Task: estimate the r²SCAN result for WReCo4B2 in Amm2.
Answer: volume 10.0 Å³/atom